PBEsol predicts that Co [P6₃/mmc, hexagonal] (under uniaxial strain perpendicular to (0001), in-plane lattice parameters fixed) (remark: past the first instability in PBEsol) has a total magnetisation of a 2-atom cell strained 12% in tension of 3.38 Bohr magnetons, a total magnetisation of a 2-atom cell strained 15% in tension of 3.43 Bohr magnetons, a total magnetisation of a 2-atom cell strained 18% in tension of 3.47 Bohr magnetons, a total magnetisation of a 2-atom cell strained 21% in tension of 3.51 Bohr magnetons, a total magnetisation of a 2-atom cell strained 24% in tension of 3.55 Bohr magnetons and a total magnetisation of a 2-atom cell strained 27% in tension of 3.58 Bohr magnetons.
optB86b-vdW on r2SCAN geometries predicts that vacancy-mediated Fe diffusion in OsAl [Pm3̄m, cubic] (Os-site substitutional–vacancy pair, vacancy also on the Os site) (remark: not checked against measurements; an upper bound; activation energies built on it missed their lab check) has a migration energy for three-dimensional diffusion of 2.67 eV and a peak energy of the highest impurity–vacancy exchange step, measured from the most strongly bound impurity–vacancy pair of 2.14 eV.
rev-vdW-DF2 predicts that the band of the Hf-O stretch of OH bonded to Ga and Hf (mixed with the skeletal bend at Ga bonded to two C and two O; one mode per cell) at the reacting site after the step Hf-O-H* + GaMe3 → Hf-O-GaMe2* + CH4 (earlier: HfCl4 binds at O-H and loses Cl as HCl, then H2O replaces the grafted group's Cl with OH, releasing HCl (three times)) on (101)-oriented alpha-cristobalite SiO₂ with 4.9 Q3 Si-OH surface sites per nm² (1.6 nm² surface cell) (remark: not checked against measurements; the product may have lower forms) has an IR band intensity per simulation cell (electric field along the surface normal) of 83 km/mol.
rev-vdW-DF2 predicts that a parallel-stacked MoSi₂N₄ bilayer on the sliding path from AbBcBbA BcCaCcB to AbBcBbA CaAbAaC stacking (P = 2 GPa along the layer normal, ABC notation starting at the bottom, uppercase for anion sites) (remark: the same calculation in r2SCAN+rVV10 missed its lab check) has a shear soliton width (Frenkel-Kontorova model) of 5.77 nm.
HSE06 gives the La-O pair (La_Al–Oᵢ) in alpha-Al₂O₃ (charge +2, spin 1, about C1 symmetry, nucleus: O with 4 Al at 1.86 to 2.02 Å, 4.81 Å from the atom with the most spin) a smallest-magnitude principal value of the ¹⁷O hyperfine tensor of -1.80 MHz, an intermediate-magnitude principal value of the ¹⁷O hyperfine tensor of -1.85 MHz, a principal component of A(¹⁷O) with the largest absolute value of -26.7 MHz and a core spin-polarisation contribution to A_iso(¹⁷O) of 6.78 MHz.
LDA gives wurtzite AlN with substitutional Hf (2.08% of cations) and substitutional C (2.08% of anions) (fully relaxed, one Al₄₇HfCN₄₇ SQS, uniform switching through the layered hexagonal (P6_3/mmc) structure) (remark: the same calculation in r2SCAN+rVV10 missed its lab check; real films switch at far lower fields) an E_c (intrinsic, max. path slope, forward) of 26.6 MV/cm and an intrinsic switching field from the maximum slope of the energy path, backward of 25.9 MV/cm.
r2SCAN-D4//ωB97X-D3(BJ) gives the gas-phase ion-pair formation e⁻ + MnCp(CO)2(OH2) → MnCp(CO)2⁻ + H2O⁺ + e⁻ (remark: not checked against measurements; the double hybrid and the other functionals disagree) a thermochemical onset at 0 K of 11.46 eV.
RPBE on rescaled rev-vdW-DF2 geometries gives Ga in place of one Si atom 5.0 Å below the Si/Ti-terminated TiSi(210) surface (axes b < c < a) (remark: the same calculation in rev-vdW-DF2 missed its lab check on pure metals) a substitution energy E_sub with GaH₃ gas minus 3/2 H₂ as the Ga reservoir and solid Si as the Si reservoir of -0.51 eV.